Simulation summary

Calculations on the (010) surface plane of AlAs₄Ga₄Sb (#8) (slab thickness = 6.1 Å) with DFT-PBE yield an IP of 4.86 eV.
With HSE03, we obtain for a Hᵢ⁰ center in CdF₈Mg₃ (#47) (simulation box of 36 atoms) a calculated maximum bandgap in the neighbourhood of the Fermi energy of 5.838 eV and a calculated E_gap (HOMO-LUMO) of 0.000 eV.
With DFT-PBE, we obtain for the (010) surface plane of HfO₈TiZr₂ (#65) (slab thickness = 6.8 Å) an IP of 7.30 eV.
Calculations on the (112̄0) surface plane of CGeSiTi (#156) (slab thickness = 7.3 Å) with DFT-PBEsol yield an IP of 4.49 eV.